Q: What does RPBE//rev-vdW-DF2 give for the reaction Ru(cyclo[CCHCHCHCH])(Cp)* → Ru(Cp)* + cyclo[CCHCHCHCH]* on Ru(10-15)?
A: The activation energy (Ea) relative to the adsorbed reactant state is 0.49 eV.

Q: What does HSE06 hybrid DFT give for two H trapped at one O vacancy in amorphous In–Ga–O with an In:Ga cation ratio of 1:2 (Fermi level at the CB minimum, reservoirs ½O2 and ½H2) (remark: a learned potential made the glass; not checked against measurements)?
A: The root-mean-square deviation of the formation energy from its site average, charge +2 is 0.34 eV and the root-mean-square deviation of the formation energy from its site average, charge 0 is 0.40 eV.

Task: estimate the r2SCAN meta-GGA result for a Ga atom (bonded to 5 O; to 4 O without the defect; 3.40 Å from the defect) at interstitial H (charge -1; as H on metal; nearest metals Ga at 1.6 Å, Ga at 2.5 Å, In at 2.7 Å, Ga at 2.9 Å and Ga at 3.4 Å) in amorphous indium gallium zinc oxide with an atomic ratio of In:Ga:Zn = 1:4:1 (remark: not checked against measurements; a learned potential made the glass; usually not the lowest form at this charge; without the cell's charged background, about 0.2 eV higher per unit of positive charge; with the core hole its sign may differ).
Answer: Ga 1s XPS binding energy shift (initial-state approximation) referenced to the mean of all Ga sites in the defect-free film -0.38 eV and initial-state Ga 1s core-level shift (CLS) from the same atom's binding energy in the pristine structure -0.55 eV

Q: What does TASK give for oxygen vacancy with incorporated sulfur near the interface between amorphous HfO2 and the amorphous InGa3Zn2O8 beneath it (0.7 Å into the a-InGa3Zn2O8 from interface 1) (remark: one site in one model; includes a wider rearrangement of the stack; the same calculation in HSE06 missed its lab check)?
A: The (+4/0) charge transition level above the VBM of amorphous InGa3Zn2O8 is 1.48 eV.

Q: What does rev-vdW-DF2//r2SCAN+rVV10 give for the reaction I(g) → I(surface) on initially clean Ir(111) after adsorption of 3.9 I atoms per nm² (lateral cell area of 0.76 nm²) (remark: r2SCAN+rVV10 missed its lab check)?
A: The avg. reaction energy, zero to current coverage is -2.99 eV.

Q: What does PBE0-D3(BJ)//ωB97X-D3(BJ) give for F atom elimination from CoF(OH) upon gas-phase electron capture to leave the Co(OH)⁻ anion (remark: not checked against measurements)?
A: The 0 K thermochemical threshold energy is 4.11 eV.

Q: What does HSE06 hybrid DFT give for the (H_i–F_O) defect complex in low quartz (SiO2) (charge +1, spin 1/2, about C1 symmetry, nucleus: O with 2 Si at 1.57 to 1.62 Å, 2.25 Å from the atom with the most spin) (remark: this charge is never the stable one)?
A: The isotropic part of the ¹⁷O hyperfine tensor is -46.4 MHz, the anisotropic part b of the ¹⁷O hyperfine interaction (A∥ = a_iso + 2b) is -9.75 MHz, the eQV_zz/h at the ¹⁷O nucleus is -5.84 MHz, the quadrupole asymmetry parameter is 0.15, the Voronoi spin population of the atom is 0.053 electrons and the s-projected spin magnetization within the atom's PAW sphere is 0.006 electrons.

Q: What does PBEsol on r2SCAN geometries give for vacancy-assisted Co migration in hexagonal WC (space group No. 187) (substitutional on the C site, paired with V_C) (remark: not checked against measurements; activation energies built on it missed their lab check)?
A: The migration barrier within the (001) plane is 3.11 eV, the upper bound on the migration barrier for three-dimensional diffusion is 4.86 eV and the maximum saddle-point energy of the dopant-moving jumps, with the lowest dopant–vacancy pair as zero is 3.11 eV.

Task: estimate the CCSD(T)//PBE0-D3(BJ) result for the gas-phase reaction Al(N(CH3)2)2Cp → Al(CH3NCH2)Cp + HN(CH3)2 (remark: not checked against measurements).
Answer: reaction enthalpy at 298 K 247.2 kJ/mol

Task: estimate the r2SCAN ΔSCF on r2SCAN+rVV10 geometries result for a surface Mo atom (bonded to 10 Mo, and to N and Sn of the adsorbate; 0.2 Å above the adsorbate-free surface's top heavy atom; one of 2 alike) beside intact adsorbed Sn(NMe2)4 on bare Mo(110) (coverage 0.89 per nm²) (remark: its lab check passed, but had no case like this; at best metastable, as a reacted form is lower).
Answer: Mo 3d5/2 binding energy (referenced to the Fermi level, calibrated to one measured line) 227.86 eV, binding energy offset of the molybdenum 3d5/2 photoemission peak from the substrate's own peak -0.04 eV, initial-state contribution to the substrate-referenced molybdenum 3d5/2 binding-energy shift 0.11 eV and final-state term of ΔEB(Mo 3d5/2) relative to the substrate peak -0.15 eV

Task: estimate the LAK ΔSCF on r2SCAN geometries result for an In atom (with a share of the trapped electrons; neighbours O at 2.09, 2.23 and 2.27 Å; nearest metal In at 2.90 Å; 3.72 Å from the defect) at interstitial H (charge -1; as a hydroxyl; nearest metals Zn at 2.3 Å, Ga at 2.4 Å, Zn at 2.7 Å, In at 2.8 Å and Ga at 2.8 Å) in amorphous indium gallium zinc oxide with an atomic ratio of In:Ga:Zn = 3:1:2 (remark: not checked against measurements; a learned potential made the glass; it may ionize in a larger cell; metals trap two of the electrons, and in HSE06 such forms are almost never as stable as charge +1; includes a lasting rearrangement of the glass; without the cell's charged background, about 0.2 eV higher per unit of positive charge).
Answer: core-electron binding energy shift ΔCEBE of In 3d from the In mean in the defect-free film -0.41 eV

Q: What does rev-vdW-DF2 give for chd adsorbed on Si-terminated C54-TiSi2(111) (chd: 1,3-cyclohexadiene)?
A: The ΔE_ZPE,ads is 0.04 eV, the net atoms-in-molecules (AIM) charge of the adsorbate is -1.21 e, the ΔΦ upon adsorption (1 adsorbate per 1.36 nm²) is -0.44 eV and the highest unscaled harmonic adsorbate frequency ω_max is 3068 cm^-1.

Task: estimate the r2SCAN meta-GGA result for a Zn atom (neighbours O at 1.91, 1.94 and 1.98 Å; H at 1.71 Å; nearest metal Zn at 2.87 Å; 1.71 Å from the defect) at interstitial H (charge -1; as H on metal; nearest metals Zn at 1.7 Å, In at 1.9 Å, Zn at 2.7 Å, In at 2.9 Å and Ga at 3.3 Å) in InGaZnO4 in the amorphous state (remark: not checked against measurements; a learned potential made the glass; usually not the lowest form at this charge; includes a lasting rearrangement of the glass; without the cell's charged background, about 0.2 eV higher per unit of positive charge; with the core hole its sign may differ).
Answer: Zn 1s XPS binding energy shift (initial-state approximation) referenced to the mean of all Zn sites in the defect-free film 0.40 eV and initial-state Zn 1s core-level shift (CLS) from the same atom's binding energy in the pristine structure 0.05 eV

Q: What does ωB97M-V/C-PCM//B3LYP-D4 give for the aqueous cleavage of the Si-O bond of Si(OSiH3)3-OH (a cluster model of SiO2) by H2SO4 (3 further explicit waters, etchant at 1 mol/L, its parts already together, associative path) (remark: this method missed its lab check)?
A: The Gibbs free energy of association of the separated reactants into the reactant complex at 25 °C is 20.5 kJ/mol, the first transition-state free energy with respect to infinitely separated reactants (silicon–oxygen bond formation and hydrogen transfer, 25 °C) is 66.0 kJ/mol, the ΔGIM relative to the sum of the isolated reactants (adduct intermediate, T = 25 °C) is 62.7 kJ/mol, the free-energy change from the separated reactants to the second transition state (Si–O bond scission accompanied by hydrogen transfer) at 25 °C is 63.7 kJ/mol and the ΔGPC relative to isolated reactants (T = 25 °C) is 12.5 kJ/mol.

Task: estimate the r2SCAN meta-GGA result for interstitial Ti diffusion in cubic BN (space group No. 216) (path: the lowest for long-range travel, charge +2) (remark: a rival form or path lies close; not checked against measurements).
Answer: pressure derivative of the migration barrier, dE_m/dP 0.3 Å³, lowest slope of migration energy vs. tensile biaxial strain in the (001) plane among hop orientations -71 meV/%, dE_m/dε for in-plane biaxial strain, (001) plane (ε > 0 in tension, max. over orientations) 105 meV/%, (∂Em/∂ε)_min over orientations, uniaxial stress along [110], tension positive -86 meV/% and maximum strain derivative of the migration barrier over orientations, uniaxial stress along [110] (tensile strain positive) 164 meV/%

Task: estimate the r2SCAN meta-GGA result for the Fe_Hf defect in monoclinic HfO2 (space group No. 14) (total magnetization (μB): 5 for q = -1, 4 for q = -2) (remark: the host also self-traps holes; such barriers missed their lab check, and real ones can be far lower).
Answer: classical thermal barrier for hole capture from the 1D configuration-coordinate model, starting charge state -2 1.75 eV and Marcus hole-capture barrier, q = -2 1.61 eV